First-principles data

We ran SevenNet-0 (machine-learned potential) on the (11-20) surface of SnCdTe2 (space group R-3m) (6.5 Å film) and found that its surface energy is 0.23 J/m².
We ran DFT-LDA on a (010)-oriented surface of monoclinic InGa2Al2As5 (space group Cm) (t_film = 4.1 Å) and found that its calculated smallest direct gap is 1.656 eV.